DFT results

Crystal  Space group  Method  ε(0)
MgZnSi2O6  I222  GGA-PBEsol  5.2